Crystal & Symmetry & Method & Result \\
\hline
SrPtIn$_2$ & #63 & r2SCAN & Sr root mean square displacement (1D RMSD) at 298 K 0.105 Å; Pt root mean square displacement (1D RMSD) at 298 K 0.092 Å; In root mean square displacement (1D RMSD) at 298 K 0.098 Å \\
ordered Hf$_{0.5}$Zr$_{0.5}$O$_2$ & #4 & r2SCAN & Hf root mean square displacement (1D RMSD) at 298 K 0.053 Å; Zr root mean square displacement (1D RMSD) at 298 K 0.054 Å; O root mean square displacement (1D RMSD) at 298 K 0.069 Å \\
ordered Cd$_{0.5}$Zn$_{0.5}$SnAs$_2$ & #82 & r2SCAN+rVV10 & Cd root mean square displacement (1D RMSD) at 298 K 0.125 Å; Zn root mean square displacement (1D RMSD) at 298 K 0.120 Å; Sn root mean square displacement (1D RMSD) at 298 K 0.101 Å; As root mean square displacement (1D RMSD) at 298 K 0.102 Å \\
SmRuSi & #129 & r2SCAN & Sm root mean square displacement (1D RMSD) at 298 K 0.087 Å; Ru root mean square displacement (1D RMSD) at 298 K 0.075 Å; Si root mean square displacement (1D RMSD) at 298 K 0.081 Å \\
Ca$_3$Al$_2$Si$_3$O$_{12}$ garnet & - & r2SCAN & Ca root mean square displacement (1D RMSD) at 298 K 0.068 Å; Al root mean square displacement (1D RMSD) at 298 K 0.059 Å; Si root mean square displacement (1D RMSD) at 298 K 0.053 Å; O root mean square displacement (1D RMSD) at 298 K 0.066 Å \\
BaGe$_2$P$_2$ & #105 & r2SCAN & Ba root mean square displacement (1D RMSD) at 298 K 0.117 Å; Ge root mean square displacement (1D RMSD) at 298 K 0.087 Å; P root mean square displacement (1D RMSD) at 298 K 0.095 Å \\
BaGeTeO$_6$ & #163 & r2SCAN & Ba root mean square displacement (1D RMSD) at 298 K 0.092 Å; Ge root mean square displacement (1D RMSD) at 298 K 0.070 Å; Te root mean square displacement (1D RMSD) at 298 K 0.066 Å; O root mean square displacement (1D RMSD) at 298 K 0.088 Å \\
STAS (Sr$_3$Al$_3$TaSi$_2$O$_{14}$) & - & r2SCAN & Sr root mean square displacement (1D RMSD) at 298 K 0.083 Å; Al root mean square displacement (1D RMSD) at 298 K 0.070 Å; Ta root mean square displacement (1D RMSD) at 298 K 0.064 Å; Si root mean square displacement (1D RMSD) at 298 K 0.069 Å; O root mean square displacement (1D RMSD) at 298 K 0.090 Å \\
RaF2 & Fm-3m & r2SCAN & Ra root mean square displacement (1D RMSD) at 298 K 0.095 Å; F root mean square displacement (1D RMSD) at 298 K 0.121 Å \\
GaCrSe$_3$ & #36 & r2SCAN+rVV10 & Ga root mean square displacement (1D RMSD) at 298 K 0.101 Å; Cr root mean square displacement (1D RMSD) at 298 K 0.086 Å; Se root mean square displacement (1D RMSD) at 298 K 0.094 Å \\
CuMg$_4$O$_5$ & #12 & r2SCAN & Cu root mean square displacement (1D RMSD) at 298 K 0.066 Å; Mg root mean square displacement (1D RMSD) at 298 K 0.066 Å; O root mean square displacement (1D RMSD) at 298 K 0.067 Å \\
MgMn$_2$WO$_6$ & #14 & r2SCAN+U & Mg root mean square displacement (1D RMSD) at 298 K 0.073 Å; Mn root mean square displacement (1D RMSD) at 298 K 0.095 Å; W root mean square displacement (1D RMSD) at 298 K 0.061 Å; O root mean square displacement (1D RMSD) at 298 K 0.087 Å \\
AgAl$_3$As$_2$Se$_2$ & #115 & r2SCAN & Ag root mean square displacement (1D RMSD) at 298 K 0.177 Å; Al root mean square displacement (1D RMSD) at 298 K 0.097 Å; As root mean square displacement (1D RMSD) at 298 K 0.089 Å; Se root mean square displacement (1D RMSD) at 298 K 0.111 Å \\
Cr$_2$HfS$_4$ & #12 & r2SCAN & Cr root mean square displacement (1D RMSD) at 298 K 0.083 Å; Hf root mean square displacement (1D RMSD) at 298 K 0.075 Å; S root mean square displacement (1D RMSD) at 298 K 0.085 Å \\
BaSm2S4 & Pnma & r2SCAN+rVV10 & Ba root mean square displacement (1D RMSD) at 298 K 0.095 Å; Sm root mean square displacement (1D RMSD) at 298 K 0.088 Å; S root mean square displacement (1D RMSD) at 298 K 0.094 Å \\
BaSe & #221 & r2SCAN+rVV10 & Ba root mean square displacement (1D RMSD) at 298 K 0.138 Å; Se root mean square displacement (1D RMSD) at 298 K 0.108 Å \\
ordered Mg$_{0.25}$Cd$_{0.25}$Zn$_{0.5}$Te & #121 & r2SCAN+rVV10 & Mg root mean square displacement (1D RMSD) at 298 K 0.132 Å; Cd root mean square displacement (1D RMSD) at 298 K 0.140 Å; Zn root mean square displacement (1D RMSD) at 298 K 0.133 Å; Te root mean square displacement (1D RMSD) at 298 K 0.117 Å \\
CaInAlS4 & Cmcm & r2SCAN & Ca root mean square displacement (1D RMSD) at 298 K 0.112 Å; In root mean square displacement (1D RMSD) at 298 K 0.116 Å; Al root mean square displacement (1D RMSD) at 298 K 0.104 Å; S root mean square displacement (1D RMSD) at 298 K 0.121 Å \\
NaCeSe$_2$ & #166 & r2SCAN+rVV10 & Na root mean square displacement (1D RMSD) at 298 K 0.142 Å; Ce root mean square displacement (1D RMSD) at 298 K 0.092 Å; Se root mean square displacement (1D RMSD) at 298 K 0.098 Å \\
KTlO & #12 & r2SCAN+rVV10 & K root mean square displacement (1D RMSD) at 298 K 0.133 Å; Tl root mean square displacement (1D RMSD) at 298 K 0.121 Å; O root mean square displacement (1D RMSD) at 298 K 0.127 Å \\
TcBe$_{22}$ & #227 & r2SCAN & Tc root mean square displacement (1D RMSD) at 298 K 0.047 Å; Be root mean square displacement (1D RMSD) at 298 K 0.077 Å \\
SrYCuS$_3$ & #62 & r2SCAN & Sr root mean square displacement (1D RMSD) at 298 K 0.103 Å; Y root mean square displacement (1D RMSD) at 298 K 0.082 Å; Cu root mean square displacement (1D RMSD) at 298 K 0.110 Å; S root mean square displacement (1D RMSD) at 298 K 0.087 Å \\
BaFe2As2 & I4/mmm & r2SCAN & Ba root mean square displacement (1D RMSD) at 298 K 0.105 Å; Fe root mean square displacement (1D RMSD) at 298 K 0.091 Å; As root mean square displacement (1D RMSD) at 298 K 0.089 Å \\
Mg$_{14}$ZnCoO$_{16}$ & #123 & r2SCAN+U & Mg root mean square displacement (1D RMSD) at 298 K 0.064 Å; Zn root mean square displacement (1D RMSD) at 298 K 0.067 Å; Co root mean square displacement (1D RMSD) at 298 K 0.060 Å; O root mean square displacement (1D RMSD) at 298 K 0.064 Å \\